tetragonal Bi7Ga16PS32 in I4
functional: r2SCANh
computed SOC-corrected band gap: 2.38 eV
calculated density: 4.41 g/cc
energy relative to the most stable decomposition products: 25 meV per atom

Fe2Co2Al in R-3m, (01-15) surface
functional: PET-MAD, on structures that it relaxed and DFT didn't
remark: on (01−15), O next to Fe, H to Co and Fe
H2O dissociation final-state energy EFS (adjacent fragments, ML potential energies and geometries): -1.52 eV

monoclinic zirconium nitride Zr8N7(1 1 1) in C2/m
functional: r2SCAN meta-GGA
surface formation energy: 2.04 J m-2

rhombohedral indium tin bromide InSnBr3 in R3c
functional: HSE06 hybrid DFT
computed smallest valence-to-conduction band separation at the same k-point: 3.42 eV

Si23CSe48 in C2
functional: rev-vdW-DF2
computed E_gap: 1.32 eV

rhombohedral barium holmium oxide Ba3Ho4O9 in R32
functional: r2SCAN+rVV10
calculated density: 7.61 g/cc
energy relative to the most stable decomposition products: 24 meV per atom

monoclinic Ta2NbTeI7 in Cm
functional: HSE06+D3
E_f: -0.58 eV/atom

monoclinic iridium silicide Ir4Si5 in P2_1/m
functional: r2SCAN+rVV10
shear modulus μ: 110 GPa
Young's modulus (Y): 283 GPa